Calculated properties

DD-PBE0 on HSE06 geometries predicts that a defect pair of a Sc substitutional on Si and an O substitutional on C in 4H-SiC (4H polytype, charge 0, spin 1/2, on the hexagonal site of C and the quasi-cubic site of Si, about C1 symmetry, nucleus: Si with 3 C at 1.86 to 1.87 Å, with the most spin) has a Voronoi spin population of the atom of 0.426 electrons.

DD-PBE0 on HSE06 geometries predicts that a defect pair of an O vacancy and a Ba substitutional on Hf in monoclinic HfO₂ (charge +1, spin 1/2, on the O site with 3 Hf at a mean 2.08 Å, about C1 symmetry, nucleus: Hf with 7 O at 2.02 to 2.32 Å, 4.81 Å from the atom with the most spin) (remark: this charge is never the stable one) has a Voronoi spin population of the atom of 0.000 electrons.